crystal; case; theory; remark; filled Kohn-Sham level of H relative to the conduction band minimum, charge -1 [eV]
interstitial H in amorphous In-Ga-Zn oxide (In:Ga:Zn = 4:1:1); mean over sites; HSE06 hybrid DFT; "a learned potential made the glass; probably too shallow; leaves out levels buried in the valence band, so may be too shallow"; -1.73
H interstitial in an amorphous In-Ga mixed oxide (In:Ga = 1:1 by moles of metal); mean across sites; r2SCAN meta-GGA; "a learned potential made the glass; probably too shallow; leaves out levels buried in the valence band, so may be too shallow"; -1.30
H interstitial in an amorphous In-Zn mixed oxide (In:Zn = 1:2 by moles of metal); 6-site average, 2 Zn around the site; HSE06 hybrid DFT; "a learned potential made the glass; probably too shallow; leaves out levels buried in the valence band; some of its traps are shallow in r2SCAN, and may ionise in a larger cell"; -1.74
H interstitial in an amorphous In-Ga mixed oxide (In:Ga = 1:2 by moles of metal); mean across sites; HISS; "a learned potential made the glass; leaves out levels buried in the valence band, so may be too shallow"; -3.28
H_i defect in amorphous In-Ga-Zn oxide, cation ratio In:Ga:Zn = 2:2:1; 3-site average, 1 In around the site; HSE06 hybrid DFT; "a learned potential made the glass; probably too shallow; leaves out levels buried in the valence band"; -2.14
H interstitial in an amorphous In-Ga mixed oxide (In:Ga = 1:5 by moles of metal); mean across sites; HISS; "a learned potential made the glass; leaves out levels buried in the valence band, so may be too shallow"; -3.56
H interstitial in an amorphous Ga-Zn mixed oxide (Ga:Zn = 2:1 by moles of metal); mean across sites; DD-PBE0; "a learned potential made the glass; leaves out levels buried in the valence band, so may be too shallow"; -3.99
interstitial H in amorphous Ga-Zn oxide (Ga:Zn = 1:1); mean over sites; HSE06 hybrid DFT; "a learned potential made the glass; probably too shallow; leaves out levels buried in the valence band, so may be too shallow"; -2.41
H interstitial in an amorphous Ga-Zn mixed oxide (Ga:Zn = 5:1 by moles of metal); mean across sites; HSE06 (relaxed in HSE06); "a learned potential made the glass; probably too shallow; leaves out levels buried in the valence band, so may be too shallow"; -2.79
H_i defect in amorphous In-Ga-Zn oxide, cation ratio In:Ga:Zn = 5:1:3; mean across sites; HSE06 hybrid DFT; "a learned potential made the glass; probably too shallow; leaves out levels buried in the valence band, so may be too shallow"; -1.60
H interstitial in an amorphous In-Zn mixed oxide (In:Zn = 1:5 by moles of metal); 5-site average, 3 Zn around the site; HSE06 hybrid DFT; "a learned potential made the glass; probably too shallow; leaves out levels buried in the valence band"; -1.62
interstitial H in amorphous In-Zn oxide (In:Zn = 1:1); mean over sites; HSE06 hybrid DFT; "a learned potential made the glass; probably too shallow; leaves out levels buried in the valence band, so may be too shallow; some of its traps are shallow in r2SCAN, and may ionise in a larger cell"; -1.53
interstitial hydrogen in amorphous InGaZnO4 quenched at 270 K/ps; mean across sites; HSE06 (relaxed in HSE06); "a learned potential made the glass; probably too shallow; leaves out levels buried in the valence band, so may be too shallow"; -2.06
interstitial H in amorphous In-Ga-Zn oxide (In:Ga:Zn = 2:1:3); mean over sites; HSE06 (relaxed in HSE06); "a learned potential made the glass; probably too shallow; leaves out levels buried in the valence band, so may be too shallow"; -1.80
interstitial H in amorphous In-Ga-Zn oxide (In:Ga:Zn = 10:1:1); mean over sites; DD-PBE0; "a learned potential made the glass; leaves out levels buried in the valence band, so may be too shallow"; -2.27
H_i defect in amorphous In-Ga-Zn oxide, cation ratio In:Ga:Zn = 2:1:1; average, 4 sites, each with 1 In + 1 Zn around it; HSE06 hybrid DFT; "a learned potential made the glass; probably too shallow; leaves out levels buried in the valence band"; -1.66
H interstitial in an amorphous In-Ga mixed oxide (In:Ga = 3:1 by moles of metal); mean across sites; HISS; "a learned potential made the glass; leaves out levels buried in the valence band, so may be too shallow; some of its traps are shallow in r2SCAN, and may ionise in a larger cell"; -2.48
H_i defect in amorphous In-Ga-Zn oxide, cation ratio In:Ga:Zn = 4:2:3; average, 5 sites, each with 1 In + 1 Zn around it; HSE06 hybrid DFT; "a learned potential made the glass; probably too shallow; leaves out levels buried in the valence band"; -1.77
H_i defect in amorphous In-Ga-Zn oxide, cation ratio In:Ga:Zn = 5:1:6; mean across sites; r2SCAN meta-GGA; "a learned potential made the glass; probably too shallow; leaves out levels buried in the valence band, so may be too shallow"; -0.78
interstitial H in amorphous In-Ga-Zn oxide (In:Ga:Zn = 1:4:1); mean over 4 sites with 2 Ga around the site; HSE06 hybrid DFT; "a learned potential made the glass; probably too shallow; leaves out levels buried in the valence band"; -2.37
H interstitial in an amorphous In-Zn mixed oxide (In:Zn = 1:3 by moles of metal); mean across sites; HSE06 (relaxed in HSE06); "a learned potential made the glass; probably too shallow; leaves out levels buried in the valence band, so may be too shallow; some of its traps are shallow in r2SCAN, and may ionise in a larger cell"; -1.62